DFT results

At the HSE06 ΔSCF on r²SCAN geometries level, an O atom (neighbours Ga at 1.83 Å (which has 4 O), Ga at 1.89 Å (4 O), Ga at 1.94 Å (5 O)) in amorphous-phase Ga₂O₃ (quenched, defect-free, sample ID 6) (remark: not checked against measurements; a learned potential made the glass) shows an O 1s core-level shift (CLS) from the mean O binding energy in the pristine film of 0.45 eV.
At the r²SCAN ΔSCF level, the O atom (of those within 4 Å) whose 1s level changes most at interstitial H (charge -1) in amorphous gallium-zinc oxide (2:1 Ga:Zn) (remark: not checked against measurements; a learned potential made the glass; without the cell's charged background, about 0.2 eV higher per unit of positive charge; some sites include a lasting rearrangement of the glass; most sites probably have a lower form) shows an O 1s XPS binding energy shift from the oxygen average of the defect-free film, mean of the 4 sites coordinated to 1 Ga and 2 Zn of -0.72 eV.
According to r²SCAN ΔSCF, an O atom (neighbours Ga at 1.82 Å (which has 4 O), Ga at 1.85 Å (4 O), Ga at 1.91 Å (4 O); 2.44 Å from the defect) at an O vacancy (charge +2; the missing O was bonded to 3 Ga; nearest metals Ga at 2.1 Å, Ga at 2.4 Å, Ga at 3.0 Å, Ga at 3.1 Å and Ga at 3.6 Å) in amorphous In-Ga oxide (In:Ga = 1:5) (remark: not checked against measurements; a learned potential made the glass; includes a lasting rearrangement of the glass; without the cell's charged background, about 0.2 eV higher per unit of positive charge) has an O 1s core-level shift (CLS) from the mean O binding energy in the pristine film of 0.82 eV.
At the r²SCAN ΔSCF level, an O atom (neighbours Ga at 1.91 Å (which has 4 O), Zn at 1.96 Å (4 O), Zn at 2.11 Å (4 O), In at 2.20 Å (5 O); 2.18 Å from the defect) at an O vacancy (charge +2; the missing O was bonded to 3 Ga and 1 Zn; nearest metals Ga at 2.1 Å, Ga at 2.3 Å, Ga at 2.3 Å, Zn at 2.4 Å and Ga at 3.0 Å) in amorphous phase of In-Ga-Zn-O with 1:3:2 cation stoichiometry (remark: not checked against measurements; a learned potential made the glass; without the cell's charged background, about 0.2 eV higher per unit of positive charge) shows an O 1s core-level shift (CLS) from the mean O binding energy in the pristine film of 0.67 eV.
According to PBEsol ΔSCF on HSE06 geometries, an O atom (bonded to 2 Si at 1.63 Å with an angle of 151°; 6.0 Å from the defect's centre; 5.0 Å into the amorphous SiO2 from the other interface) at interstitial H (charge +1; 4.7 Å into the amorphous SiO2 from the interface) in a stack of SiO₂/Si(001) stack stretched biaxially by 1.5% (remark: atoms' shifts narrowly missed their lab check; one small model of the interface) has an O 1s chemical shift relative to the same atom in the absence of the defect of 0.42 eV, an initial-state term of ΔEB(O 1s) relative to the same atom in the defect-free model of 0.41 eV and a core-hole screening contribution to the O 1s shift with respect to the same atom in the absence of the defect of 0.01 eV.
According to r²SCAN ΔSCF, an O atom (neighbours Zn at 1.96 Å (which has 4 O), Ga at 2.03 Å (5 O), In at 2.11 Å (6 O), In at 2.33 Å (6 O)) in amorphous In-Ga-Zn oxide (In:Ga:Zn = 2:3:1) (defect-free, quenched sample 6) (remark: not checked against measurements; a learned potential made the glass) has an O 1s core-level shift (CLS) from the mean O binding energy in the pristine film of 0.11 eV.
According to HSE06 ΔSCF on r²SCAN geometries, an O atom (neighbours Zn at 1.88 Å (which has 4 O), Ga at 1.89 Å (5 O), Ga at 1.96 Å (5 O); 2.8 Å from the defect) at interstitial H (charge -1; as H on metal; nearest metals Zn at 1.6 Å, In at 1.9 Å, Zn at 2.5 Å, Ga at 3.5 Å and Ga at 3.5 Å) in amorphous-phase InGaZnO₄ (remark: not checked against measurements; a learned potential made the glass; usually not the lowest form at this charge; without the cell's charged background, about 0.2 eV higher per unit of positive charge) has an O 1s core-level shift (CLS) from the mean O binding energy in the pristine film of -0.41 eV.
According to PBEsol ΔSCF on HSE06 geometries, an O atom (bonded to 3 Al at 1.77 to 1.79 Å; 1.7 Å from the defect's centre; 3.7 Å into the amorphous Al2O3 from the interface) at an O vacancy with added H (charge +3; 3.7 Å into the amorphous Al2O3 from the interface) in a stack of a-Al₂O₃/a-InGaZn₄O₇ stack (remark: atoms' shifts narrowly missed their lab check; one small model of the interface; includes a wider rearrangement of the stack; atoms move off their sites; the passivant doesn't stay bonded at the defect; a lower structure may be missing) has an O 1s chemical shift relative to the same atom in the absence of the defect of 1.36 eV, an initial-state term of ΔEB(O 1s) relative to the same atom in the defect-free model of 1.34 eV and a core-hole screening contribution to the O 1s shift with respect to the same atom in the absence of the defect of 0.02 eV.
According to PBEsol ΔSCF on HSE06 geometries, an O atom (bonded to 3 Al at 1.78 to 1.94 Å; 2.2 Å from the defect's centre; 5.3 Å into the amorphous Al2O3 from the other interface) at an O vacancy (charge +2; 5.2 Å into the amorphous Al2O3 from the interface) in a stack of a-Al₂O₃/a-In₃GaZn₂O₈ stack (remark: atoms' shifts narrowly missed their lab check; one small model of the interface; includes a wider rearrangement of the stack) has an O 1s chemical shift relative to the same atom in the absence of the defect of 1.01 eV, an initial-state term of ΔEB(O 1s) relative to the same atom in the defect-free model of 1.09 eV and a core-hole screening contribution to the O 1s shift with respect to the same atom in the absence of the defect of -0.08 eV.
According to HSE06 ΔSCF on r²SCAN+rVV10 geometries, an O atom (in C5H7O2, which has no bond to the surface; bonded to C; accepting 3 H bonds from N; one of 2 alike) of reacted acetylacetone (enol) (split into C5H7O2 (with no bond to the surface) and H (on N)) on GaN(10-10), with one NH2 on each top Ga and one H on each top N (coverage 1.01 per nm²) (remark: not checked against measurements; other products may be lower) has an O 1s binding energy shift relative to O bonded to C in gas-phase acetylacetone of -2.31 eV.
According to HSE06 ΔSCF, an O atom (bonded to 1 H at 1.01 Å, 2 In at 2.13 to 2.30 Å and 1 Hf at 2.49 Å; bonded to the added H; 1.1 Å into the amorphous InGaZnO4 from the interface) at Hf on Ga's site with added H (charge +2; 2.3 Å into the amorphous InGaZnO4 from the interface) in a stack of a-HfO₂/a-InGaZnO₄ stack (remark: atoms' shifts narrowly missed their lab check; one small model of the interface; includes a wider rearrangement of the stack) has an O 1s binding energy shift relative to the average inside the defect-free amorphous InGaZnO₄ of 1.37 eV.
According to PBEsol ΔSCF on r²SCAN+rVV10 geometries, an O atom (bonded to Ru) of intact adsorbed RuO4 on Al(111) (clean surface) (at a coverage of 0.91/nm²) (remark: not checked against measurements; at best metastable, as a reacted form is lower; a charge-transfer final state, so the main line may lie higher) has an O 1s binding energy shift relative to O bonded to Ru in gas-phase RuO₄ (work function of the adsorbate-free surface added) of -5.34 eV.
At the r²SCAN ΔSCF on HSE06 geometries level, an O atom (bonded to 1 H at 0.98 Å, 1 Zn at 1.96 Å and 1 Ga at 1.99 Å; bonded to the added H; 1.7 Å into the amorphous InGaZnO4 from the interface) at Cu on Ga's site with added H (charge 0; spin moment 1 μB; 1.5 Å into the amorphous InGaZnO4 from the interface) in a stack of a-Al₂O₃/a-InGaZnO₄ stack (remark: atoms' shifts narrowly missed their lab check; one small model of the interface; the mean of any spin-split line; includes a wider rearrangement of the stack) shows an O 1s chemical shift relative to the same atom in the absence of the defect of 2.18 eV.
According to PBEsol ΔSCF on r²SCAN geometries, the complex formed by a Si-on-Hf antisite and interstitial H in HfSiO₄ (space group I4₁/amd) (charge +1, atom: O with 2 Si at 1.67 to 1.69 Å and 1 Hf at 2.19 Å, 1.7 Å from the defect) (remark: such values missed their lab check) has a binding-energy shift of the O 1s photoemission peak from its position in the defect-free material of 1.74 eV.
At the HSE06 ΔSCF on r²SCAN+rVV10 geometries level, a surface O atom (bonded to 2 La, and to Ta of the adsorbate; 0.2 Å above the adsorbate-free surface's top heavy atom) beside the adsorbed product of the step O-H* + TaCl5 → O-TaCl4* + HCl on hydroxylated hexagonal La₂O₃(0001) with a surface OH concentration of 10.0 × 10¹⁴ cm⁻² (at a coverage of 0.83/nm²) (remark: its lab check passed, but had no case like this; one of several forms of this termination; the surface is metastable, as it has a lower form; the substrate's O line converged slowly; the product may have lower forms; a little less sure, as it converged slowly) shows an O 1s CLS relative to the substrate component of 3.73 eV.
According to PBEsol ΔSCF on HSE06 geometries, an added O atom (bonded to 2 Si at 1.62 Å with an angle of 124°; 1.1 Å into the amorphous SiO2 from the Si/SiO2 interface at the channel's upper face) at interstitial O (charge 0; 1.1 Å into the amorphous SiO2 from the Si/SiO2 interface at the channel's upper face) in a stack of HfO2/SiO2 on Si(001) (remark: atoms' shifts narrowly missed their lab check; one small model of the interface; atoms move off their sites) has an EB(O 1s) − mean EB(O 1s, interior of defect-free a-SiO₂ on the upper channel face) of -0.49 eV, an initial-state part of the O 1s shift relative to the mean line inside the amorphous SiO₂ on the channel's upper face without the defect of -0.25 eV and a screening contribution to the O 1s CLS vs. the mean line in defect-free amorphous SiO₂ on the upper face of the channel of -0.24 eV.
At the r²SCAN ΔSCF on r²SCAN+rVV10 geometries level, an O atom (in C5HF6O2; bonded to C, and to Hf of the surface) of reacted hexafluoroacetylacetone (enol) (split into C5HF6O2 (on Hf) and H (on O)) on hydroxylated monoclinic HfO₂(001) surface (7.6 bridging OH/nm²) (at a coverage of 0.95/nm²) (remark: not checked against measurements; other products may be lower) shows a shift in O 1s binding energy from O bonded to C in gaseous Hhfac of -1.87 eV, an initial-state part of the O 1s shift (relative to O bonded to C in gaseous Hhfac) of -0.59 eV and a final-state part of the O 1s core-level shift relative to O bonded to C in gas-phase Hhfac of -1.28 eV.
According to PBEsol ΔSCF on r²SCAN+rVV10 geometries, an O atom (in C12H9Co2O6; bonded to C; O-C 1.14 Å; one of 2 alike) of reacted dicobalt hexacarbonyl tert-butylacetylene (split into C12H9Co2O6 (on O and Ru) and H (on Ru)) on O-precovered Ru(0001) (0.25 ML, hcp sites, 2×2) (at a coverage of 0.57/nm²) (remark: not checked against measurements; other products may be lower) has a ΔEB(O 1s) + Φ(adsorbate-free surface), relative to gaseous Co2(CO)6(HC≡CtBu), O bonded to C of -1.70 eV.
According to r²SCAN ΔSCF, an O atom (neighbours Ga at 1.92 Å (which has 4 O), Ga at 2.00 Å (4 O), Zn at 2.06 Å (4 O), Zn at 2.26 Å (4 O); 2.39 Å from the defect) at an O vacancy (charge +2; the missing O was bonded to 1 Ga and 3 Zn; nearest metals Ga at 2.0 Å, Zn at 2.1 Å, Zn at 2.7 Å, Zn at 2.8 Å and Ga at 3.4 Å) in amorphous In-Ga-Zn oxide (In:Ga:Zn = 1:3:6) (remark: not checked against measurements; a learned potential made the glass; without the cell's charged background, about 0.2 eV higher per unit of positive charge) has an O 1s core-level shift (CLS) from the mean O binding energy in the pristine film of 1.12 eV.
According to r²SCAN ΔSCF on HSE06 geometries, an O atom (bonded to 1 S at 1.53 Å and 1 Ga at 1.92 Å with an angle of 131°; bonded to the added S; 3.4 Å into the amorphous InGaZnO4 from the interface) at an O vacancy with added S (charge +6; 2.8 Å into the amorphous InGaZnO4 from the interface) in a stack of a-SiO₂/a-InGaZnO₄ stack (remark: atoms' shifts narrowly missed their lab check; one small model of the interface; includes a wider rearrangement of the stack; an unsure alignment; atoms move off their sites; the passivant doesn't stay bonded at the defect) has an O 1s binding energy shift relative to the average inside the defect-free amorphous InGaZnO₄ of 2.55 eV.
At the r²SCAN ΔSCF level, an O atom (neighbours Ga at 1.83 Å (which has 3 O), In at 2.06 Å (6 O), In at 2.10 Å (5 O); 2.4 Å from the defect) at an O vacancy holding one H (charge -1; as H on metal; the missing O was bonded to 1 In and 3 Ga; nearest metals In at 1.5 Å, Ga at 1.7 Å, Ga at 2.1 Å, Ga at 2.7 Å and Ga at 3.0 Å) in amorphous In-Ga oxide (In:Ga = 1:1) (remark: not checked against measurements; a learned potential made the glass; metals trap two of the electrons, and in HSE06 such forms are almost never as stable as charge +1; includes a lasting rearrangement of the glass; without the cell's charged background, about 0.2 eV higher per unit of positive charge) shows an O 1s core-level shift (CLS) from the mean O binding energy in the pristine film of -0.19 eV.
According to LAK ΔSCF on r²SCAN geometries, an O atom (of a hydroxyl; neighbours Ga at 1.99 Å (which has 5 O), Zn at 2.07 Å (5 O), Zn at 2.16 Å (3 O); H at 0.973 Å; 0.97 Å from the defect) at interstitial H (charge -1; as a hydroxyl; nearest metals Zn at 2.5 Å, Ga at 2.5 Å, Zn at 2.6 Å, Ga at 2.8 Å and Ga at 3.0 Å) in amorphous Ga-Zn oxide (Ga:Zn = 5:1) (remark: a learned potential made the glass; metals trap two of the electrons; without the cell's charged background, about 0.2 eV higher per unit of positive charge) has an O 1s core-level shift (CLS) from the mean O binding energy in the pristine film of 1.04 eV.
According to HSE06 ΔSCF on r²SCAN+rVV10 geometries, an O atom (in C7H17HfN2O2; bonded to C and Hf; one of 2 alike) of the adsorbed product of the step O-Hf(NEtMe)3* + HCOOH → O-Hf(NEtMe)2(O2CH)* + HNEtMe (earlier: Hf(NEtMe)4 binds at O-H and loses NEtMe as HNEtMe) on α-cristobalite SiO2(101) with 4.9 single silanols per nm² (coverage 0.61 per nm²) (remark: not checked against measurements; the product may have lower forms; less sure, as electrons probably drifted into a level that the hole pulls down) has an O 1s binding energy shift relative to O bonded to C in gas-phase HCOOH of -0.35 eV.
According to LAK ΔSCF on r²SCAN geometries, an O atom (of a hydroxyl; neighbours Zn at 1.98 Å (which has 4 O), Zn at 2.12 Å (4 O), Zn at 2.25 Å (3 O); H at 0.994 Å; 0.99 Å from the defect) at interstitial H (charge -1; as a hydroxyl; nearest metals Zn at 2.5 Å, Zn at 2.5 Å, Zn at 2.8 Å, Zn at 2.9 Å and Ga at 3.0 Å) in amorphous gallium-zinc oxide (1:5 Ga:Zn) (remark: a learned potential made the glass; metals trap two of the electrons, and in HSE06 such forms are almost never as stable as charge +1; includes a lasting rearrangement of the glass; without the cell's charged background, about 0.2 eV higher per unit of positive charge) has an O 1s core-level shift (CLS) from the mean O binding energy in the pristine film of 1.76 eV.